DFT results

1. α-cristobalite SiO2(101) with a single-silanol density of 4.9 nm⁻², band of the O-H stretch of hydrogen-bonded OH bonded to Si (one mode per cell) at the reacting site after the step O-H* + Ru(EtCp)(dmpd) → O-Ru(EtCp)* + Hdmpd (dmpd = 2,4-dimethylpentadienyl), 1.6 nm² cell: PBEsol (remark: not checked against measurements; the product may have lower forms; rough, from few k-points) total in-plane IR intensity per cell (both components added) 1300 km/mol
2. Si(110) slab with H atoms on the remaining surface sites, band of the Si-H stretch of SiH bonded to Si (one mode per cell) at the reacting site after the step SiH3* → SiH* + H2(g) (at two bonded surface atoms (Si-SiH3 and Si-H)), 1.3 nm² cell: PBEsol (remark: not checked against measurements; the product may have lower forms) IR intensity per cell with the field normal to the surface 5.8 km/mol